- monoclinic ordered Mg0.75Cd0.125Zn0.125O [P2/m, No. 10], neutral Mg vacancy (site 4 of 4), 32 atoms per supercell: DFT (PBEsol) net spin moment of the cell 2 μB, largest spin moment on one atom 0.187 μB
- orthorhombic ordered Sc0.75In0.25N [Cmmm, No. 65], neutral N vacancy (next to 1 In and 5 Sc), 32 atoms per supercell: DFT (PBEsol) (remark: doubtful) net spin moment of the cell 0.327 μB, largest spin moment on one atom 0.050 μB
- trigonal ordered Sn0.5Si0.5C [P3m1, No. 156], Al replacing Sn (site 1 of 3), 1-in-9 replacement: DFT-LDA (remark: doubtful) net spin moment of the cell 0.141 μB, largest spin moment on one atom 0.015 μB
- rhombohedral BiFeO3, Ge replacing Bi, 1-in-6 replacement: DFT (PBEsol) (remark: doubtful) net spin moment of the cell 0.416 μB, largest spin moment on one atom 3.637 μB
- spinel CoGa2O4, neutral Li interstitial, 28 atoms per supercell: DFT (PBE) net spin moment of the cell 0.925 μB, largest spin moment on one atom 2.514 μB
- cubic CsRbMnF6 [F-43m, No. 216], Fe replacing Mn, 1-in-4 replacement: DFT (PBEsol) net spin moment of the cell 11 μB, largest spin moment on one atom 2.697 μB
- Si4O7N [P1], close pair: PBE+D3(BJ) net spin moment of the cell 2 μB, largest spin moment on one atom 0.987 μB
- 2H delafossite AgAlO2, N replacing O, 1-in-16 replacement: DFT (PBEsol) (remark: doubtful: the moment doesn't fit the electron count, so bands are partly filled on this k-mesh) net spin moment of the cell 0.688 μB, largest spin moment on one atom 0.130 μB
- Mg2AlNbO6 [R3], Fe substituting for Mg (site 2 of 2), 1 in 8: DFT (PBE) net spin moment of the cell 4 μB, largest spin moment on one atom 3.539 μB
- spinel Ni2GeO4, neutral O vacancy, 28 atoms per supercell: WC (remark: doubtful: the moment doesn't fit the electron count, so bands are partly filled on this k-mesh) net spin moment of the cell 15.88 μB, largest spin moment on one atom 1.564 μB
- monoclinic GeSi2O6 [C2, No. 5], Bi replacing Ge, 1-in-4 replacement: DFT (PBE) net spin moment of the cell 1 μB, largest spin moment on one atom 0.156 μB
- rhombohedral Mg2TaMoO6 [R3, No. 146], neutral Mg vacancy (site 1 of 2), 40 atoms per supercell: PW91 (remark: not the ground state) net spin moment of the cell 10 μB, largest spin moment on one atom 1.966 μB
- rutile TiO2, neutral O vacancy, 48 atoms per supercell: r2SCAN meta-GGA (remark: doubtful: the moment doesn't fit the electron count, so bands are partly filled on this k-mesh) net spin moment of the cell 1.558 μB, largest spin moment on one atom 0.261 μB
- 2H-AlN, neutral N vacancy, (0001)-oriented, in-plane biaxial strain of -0.5%, supercell size 36 atoms: DFT (PBEsol) net spin moment of the cell 0.999 μB, largest spin moment on one atom 0.075 μB
- trigonal In2AlN3 [P3m1, No. 156], neutral In vacancy (site 2 of 2), 24 atoms per supercell: DFT (PBEsol) (remark: doubtful: the cell isn't fully relaxed) net spin moment of the cell 2.736 μB, largest spin moment on one atom 0.454 μB
- Cu2O [Pn-3m], neutral O interstitial, 24-atom cell: LDA+U net spin moment of the cell 2.001 μB, largest spin moment on one atom 0.469 μB
- ScGa2Al3N6 [Cm], neutral Al vacancy (site 1 of 3), 36-atom cell: r2SCAN meta-GGA net spin moment of the cell 3 μB, largest spin moment on one atom 0.580 μB
- 3C-SiC [F-43m, No. 216], N replacing C, 1-in-27 replacement: PBE+D3(BJ) (remark: doubtful) net spin moment of the cell 0.299 μB, largest spin moment on one atom 0.004 μB
- rhombohedral ordered Mg0.5Zn0.5O [R-3m, No. 166], N replacing O, -3% biaxial strain in the (0001) plane (cubic {111}), 1 in 14 substituted: PBEsol+D3(BJ) net spin moment of the cell 1 μB, largest spin moment on one atom 0.424 μB
- trigonal ordered Hf0.5Ti0.5SSe [P3m1, No. 156], P replacing Se (next to 3 Hf), 1-in-8 replacement: DFT (PBEsol) (remark: doubtful) net spin moment of the cell 0.000 μB, largest spin moment on one atom 0.000 μB
- GeSi5N8 [Pm], neutral N vacancy (site 8 of 8), 28-atom cell: optB88-vdW (remark: doubtful: the k-mesh, or the interpolation on it, may be too coarse) net spin moment of the cell 0.457 μB
- orthorhombic LiC [Immm, No. 71], P replacing C, 1-in-16 replacement: DFT (PBE) net spin moment of the cell 1 μB, largest spin moment on one atom 0.124 μB
- InAlN2 [P3m1], S substituting for N (next to 4 In), 25% S: r2SCAN meta-GGA net spin moment of the cell 0.904 μB, largest spin moment on one atom 0.196 μB
- tetragonal MnIn2O4 [I41/amd, No. 141], N replacing O, 1-in-16 replacement: r2SCAN+rVV10 net spin moment of the cell 1 μB, largest spin moment on one atom 4.072 μB